B on Al's site next to Y on Al's site in wurtzite AlN (P63mc) (charge -1, spin 1/2, about Cs symmetry, nucleus: N with 1 B at 1.52 Å, 2 Al at 1.86 Å and 1 Y at 2.17 Å, 1.52 Å from the atom with the most spin) was studied in DD-PBE0 on HSE06 geometries (remark: the sign means little, as η is near 1), where its quadrupole coupling eQVzz/h of ¹⁴N equals 1.47 MHz.
C on N's site next to interstitial H in BN (F-43m) (charge -1, spin 1/2, about Cs symmetry, nucleus: N with 4 B at 1.54 to 1.58 Å, 3.65 Å from the atom with the most spin) was studied in r²SCAN on HSE06 geometries (remark: this charge is never the stable one), where its quadrupole coupling eQVzz/h of ¹⁴N equals -0.43 MHz and its net spin on the atom (in its Voronoi cell) equals 0.016 electrons.